First-principles data

Formula  Space group  System  Functional  Result
orthorhombic ReNiSiP  Pmn21, No. 31  -  r2SCAN meta-GGA  volume per atom 13 Å³/atom
Ru2TiAl  P4/mmm  (100) surface, sites: 2  RPA, on RPBE's structures  adsorption energy of CO in the random phase approximation -1.89 eV
(110) tetragonal HfAu surface  P4/nmm, No. 129  -  r2SCAN meta-GGA  surface energy 1.6 J/m²
rhombohedral LiMgAl4V6O16  R-3m, No. 166  -  r2SCAN meta-GGA  crystal density 4.24 g/cm³; signed distance to the hull of all other phases (positive above) 25 meV/atom; E_coh per atom 6.13 eV atom⁻¹; density of states at the Fermi level 0.22 per eV per atom
orthorhombic LaP3O9  C2221, No. 20  -  HSE06 hybrid DFT  calculated smallest direct gap 7.51 eV
VGe2  P6222  -  r²SCAN+rVV10  total magnetic moment per atom 0.1 Bohr magnetons per atom
triclinic Ti(IO3)4  P-1, No. 2  -  r²SCAN+rVV10  energy separation to the next conduction band at the CBM 0.33 eV; smallest energy separation to the next band among states near the valence band maximum 0.02 eV; lowest hole effective mass in any crystal direction 2.10 m0; hole effective mass in the heaviest direction 4.42 m0; magnitude of the exchange splitting of the valence band edge 0.00 eV; splitting between the top two valence bands at the VBM 0.30 eV
(010) monoclinic Mg2As2O7 surface  C2, No. 5  -  r2SCAN meta-GGA  surface energy 0.9 J/m²